{"formula": "β-Si3N4(0001) with 6.0 NH2 and 6.0 NH per nm²", "case": "C atom (in C9H21O3Ti; bonded to H, O and 2 C; one of 3 alike) of the adsorbed product of the step N-H* + Ti(OiPr)4 → N-Ti(OiPr)3* + iPrOH, coverage 0.67 per nm²", "xc": "r²SCAN+rVV10", "remark": "the product may have lower forms", "C-H bond distance [Å]": 1.10, "C-O bond distance [Å]": 1.41, "C-C bond distance [Å]": 1.52, "z coordinate relative to the highest non-hydrogen atom of the slab without adsorbate [Å]": 2.9}